Calculated properties

formula, symmetry, system, functional, remark, result
Pt3Cu4Al, R3m, "Au_Cu (site 3 of 4), 25% Au doping", DFT (PBEsol), -, density of states within about 0.4 eV of the Fermi level 0.605 states/eV per atom
W2Mo9 (100), C2/m, 9.6 Å thick film, SOGGA, -, density of states within about 0.2 eV of the Fermi level 0.843 states/eV per atom
D019 Ti3Sn, -, "In_Sn, substituted fraction x = 1/6", SevenNet-0 (machine-learned potential), -, substitution energy 0.7 eV
ZrNbNO3, P21, "neutral O vacancy (next to 2 Nb and 1 Zr), 24-atom cell, from the pure elements", r2SCAN meta-GGA, -, formation energy 5.8 eV
ZrTiCoPd, P4mm, -, r2SCAN meta-GGA, -, formation energy -0.4 eV per atom
MgZn2V2O8, C2/m, -, DFT (PBEsol), -, volume 11 Å³ per atom
MgZn2P2, -, "(11-20) film, about 8 Å thick (on the ordered crystal's own axes), with Cd for the outermost Zn", HSE06 hybrid DFT, -, computed band gap 1.0 eV
WMoS3Se, Cm, "sheet, 2 layers", r²SCAN+D3(BJ)-ATM, doubtful, electron affinity 4.8 eV